1. amorphous InGaZnO₄ cooled from the melt at 270 K/ps, O atom (neighbours Ga at 1.80 Å (which has 4 O), Zn at 1.94 Å (4 O), Zn at 1.96 Å (4 O); 2.43 Å from the defect) at interstitial H (charge 0; as H on metal; nearest metals Zn at 1.8 Å, Ga at 2.3 Å, Zn at 2.4 Å, Ga at 2.5 Å and Ga at 3.3 Å): HSE06 on r2SCAN geometries (remark: a learned potential made the glass; the structure isn't a minimum in HSE06; this form is never the stable one in HSE06) s contribution to the local spin moment in the PAW sphere 0.004 electrons, l = 1 projected spin population in the atom's PAW augmentation sphere 0.071 electrons
2. α-cristobalite SiO₂(101) surface with 2.4 OSi(CH3)3 and 2.4 OH groups per nm², surface C atom (bonded to 3 H, and to C of the adsorbate; 1.4 Å below the adsorbate-free surface's top heavy atom) beside reacted hexafluoroacetylacetone (enol) (turned into C6H5F6O2 (with CH3 from the slab, on Si)), at a coverage of 0.61/nm²: r2SCAN on r2SCAN+rVV10 geometries (remark: one of several forms of this termination; other products may be lower) C Bader charge (ground state) 0.00 e, q_Bader(C) with the core hole (hole charge included) -1.13 e